crystal; space group; functional; result
Ga5 Hf1 Ni2; I4/mmm; DFT-r2SCAN; interband ε2 averaged over 800–2500 nm 33
At3 Cd3 P1; Pm; r2SCAN+rVV10; formation energy from the elements -0.38 eV/atom
C₁₀H₉BrO₅; P-1; r2SCAN+rVV10; "C11 20.1 GPa; C12 8.5 GPa; C13 7.6 GPa; C22 28.4 GPa; C23 9.6 GPa; C33 33.7 GPa"
Au2 Ge4 Rh2 Sr3; Immm; DFT-r2SCAN; "Ge 4p orbital occupancy per atom 3.3; occupied Ge 4p band center relative to the Fermi level -3.08 eV"